crystal  space group  system  functional  remark  mean electron effective mass [electron masses]
Pb$_2$SeS  P$\bar{4}$m2, #115  -  HSEsol  -  0.42
Ga$_2$AlB$_2$N$_5$  Imm2, #44  +1.8% shear strain between [010] and [001]  DFT-LDA  doubtful  0.45
Sr$_3$Al$_3$Ge$_2$TaO$_{14}$  P321, #150  -  r2SCAN-L  -  0.49
C$_{18}$H$_{10}$Cl$_2$O$_2$Se$_2$  P$\bar{1}$, #2  -  DFT-LDA  doubtful  6.33
half-Heusler TiPtGe  F$\bar{4}$3m, #216  -0.75% uniaxial strain along [110]  HSE06 hybrid DFT  doubtful: the result may have an error that comes from the set-up or the analysis  0.81
NaAl$_2$S$_3$I  Cm, #8  -  DFT (PBEsol)  -  0.35
Al$_5$Ga$_3$N$_8$  C222, #21  +1.5% uniaxial strain along [100], other dimensions held  mBJ  -  0.37
zinc-blende BeTe  -  +1.6% biaxial strain in the (111) plane  LDA+SOC  -  0.36